Computed values

cluster of 5 Mn atoms on Ru(0001), unreacted on the surface; r²SCAN+rVV10 (remark: this method missed its lab check; the program warned about an electronic state); energy of the heaped or upright form less the flat-lying form 1.61 eV
bare W(110), bis(cyclopentadienyl)dihydridomolybdenum adsorbed on a full inhibitor layer of bis(dimethylamino)dimethylsilane (bound by SiMe2(NMe2)2 → SiC4H12N* + C2H6N*; 1.3 per nm²), less one molecule per cell,, 1.48 nm² cell; rev-vdW-DF2//r²SCAN+rVV10 (remark: not checked against measurements); adsorption energy for molecular (undissociated) adsorption, negative if favorable -4.07 eV
SiBr3Cl* on Si-terminated TiSi(210) (cell axes b < c < a); rev-vdW-DF2; nearest-neighbour Br_ads–Ti_surf distance 2.77 angstrom; r(Cl–Si) within the adsorbate 2.05 angstrom; max. Si-Br bond length (adsorbate) 2.29 angstrom
wurtzite gallium mononitride (space group P63mc), substitutional Cu on the Ga site (Cu_Ga), charge -1, spin 1/2, about Cs symmetry, nucleus: Ga with 4 N at 1.92 to 1.96 Å, 3.17 Å from the atom with the most spin, mean of 3 alike; PBEsol on HSE06 geometries (remark: not a gapped ground state in this method; the isotropic part lacks core polarization); isotropic hyperfine parameter a(⁶⁹Ga) 13.0 MHz; ⁶⁹Ga anisotropic hyperfine parameter b (A∥ = a + 2b) 3.14 MHz